| Crystal | Case | Method | Remark | Quadrupole coupling C_Q of ¹¹⁵In [MHz] | Field-gradient asymmetry η |
|---|---|---|---|---|---|
| amorphous form of InGaZnO₄ | In atom (bonded to 6 O; 3.97 Å from the defect) at an O vacancy holding one H (charge -1; as H on metal; the missing O was bonded to 2 Ga and 1 Zn; nearest metals Ga at 1.9 Å, Zn at 2.5 Å, Ga at 2.9 Å, Ga at 3.1 Å and In at 3.6 Å) | DFT-r2SCAN | such values missed their lab check, which had only other elements; a learned potential made the glass; metals trap two of the electrons, and in HSE06 such forms are almost never as stable as charge +1; includes a lasting rearrangement of the glass | 193 | 0.89 |